Computed values

At the DFT (r2SCAN) level, K1 P1 Sr1 [Pnma] shows a lattice thermal conductivity in its best direction at 300 K by the Boltzmann equation in r2SCAN of 2.12 W/(m K).
At the DFT (r2SCAN) level, Sr2PdO3 [C2/c] (temperature: 300, grain: 20) shows a lattice thermal conductivity in its best direction at 300 K by the Boltzmann equation in r2SCAN of 2.31 W/(m K), a mean lattice thermal conductivity with one isotope of each element at 300 K by the Boltzmann equation in r2SCAN of 2.10 W/(m K), a share of the heat-carrying phonons' scattering that is by four-phonon collisions at 300 K by the Boltzmann equation in r2SCAN of 26.2 %, a free path beyond which half of the heat is carried at 300 K by the Boltzmann equation in r2SCAN of 3.9 nm, a lattice thermal conductivity along a at 300 K by the Boltzmann equation in r2SCAN of 2.11 W/(m K) and a lattice thermal conductivity along b at 300 K by the Boltzmann equation in r2SCAN of 1.83 W/(m K).
According to DFT (r2SCAN), Sr2ZnMoO6 [I4/m] has a lattice thermal conductivity in its best direction at 300 K by the Boltzmann equation in r2SCAN of 1.94 W/(m K).
At the DFT (r2SCAN) level, half-Heusler TiNiSn [F-43m] shows a lattice thermal conductivity in its best direction at 300 K by the Boltzmann equation in r2SCAN of 17.69 W/(m K).
At the r2SCAN+rVV10 level, B1 Ba3 Bi1 O3 [P6_3/mmc] shows a lattice thermal conductivity in its best direction at 300 K by the Boltzmann equation in r2SCAN of 1.89 W/(m K).
At the DFT (r2SCAN) level, Ba5 In4 S7 Te4 [Imm2] shows a lattice thermal conductivity in its best direction at 300 K by the Boltzmann equation in r2SCAN of 1.94 W/(m K).
At the r2SCAN+rVV10 level, MgCd2ZnTe4 [I-4] shows a lattice thermal conductivity in its best direction at 300 K by the Boltzmann equation in r2SCAN of 4.73 W/(m K).
At the DFT (r2SCAN) level, Ag1 Ga1 Te3 Zn1 [Cm] shows a lattice thermal conductivity in its best direction at 300 K by the Boltzmann equation in r2SCAN of 3.56 W/(m K).